| Crystal | Space group | System | Functional | Near-Fermi-level density of states (DOS, window half-width ≈ 0.4 eV) [states/eV per atom] |
|---|---|---|---|---|
| Sc2Zr3C4 | C2/m | - | r2SCAN meta-GGA | 0.357 |
| HfNb2Si2C5 | Cm | - | DFT-LDA | 0.356 |
| Ta2MoSi2C5 | P3m1 | neutral C-on-Mo antisite, 40-atom cell | r2SCAN+SOC | 0.345 |
| Pd5SnSe | P4/mmm | germanium atom occupying a tin lattice site, 1 in 4 | GGA-PBEsol | 0.588 |
| Zr2GaSb3 | P-4m2 | Sn substituting for Ga, 1 in 4 | HISS | 0.270 |
| Ca2Pt3PdGe4 | P-4m2 | neutral palladium-on-platinum antisite defect (4-fold site), 30-atom cell | HSE06 hybrid DFT | 0.359 |
| güggenite (MgCu2O3) | - | carbon atom occupying an oxygen lattice site (5-fold site), 8.33% C | r2SCAN+D4 | 0.292 |
| InAlBAs3 | Pm | - | TM | 0.048 |
| LaPtCu4 | F-43m | gallium atom occupying a platinum lattice site, 1 in 4 | GGA-PBEsol | 0.443 |
| Nb2Cr | I4/mmm | neutral oxygen at an interstitial site, 27-atom cell | GGA-PBEsol | 0.946 |
| Pt5Cu6 | P1 | neutral boron at an interstitial site, 33-atom cell | HSE06 hybrid DFT | 0.344 |
| Pt2CuGa | P4/mmm | - | LDA (VWN) | 0.231 |